| Formula | Symmetry | Functional | Result |
|---|---|---|---|
| MgBePH | P3m1 | r²SCAN+rVV10 | magnetic moment 0.00 μB per atom |
| W₃P₂ | P4̄m2 | DFT (r2SCAN) | formation energy -0.11 eV per atom |
| yttrium oxychloride (YOCl) | R3̄m | optB86b-vdW | theoretical excess of a free layer's least direct gap over its band gap 0.36 eV; depth of a free layer's highest filled level below the vacuum's 8.07 eV; step in the vacuum level across a free layer 0.00 eV; theoretical excess of a free layer's band gap over the crystal's 0.12 eV; net moment of a free layer 0 μB per nm² |
| Cs₃P₇ | R3 | hybrid DFT (HSE06) | theoretical band gap 1.78 eV |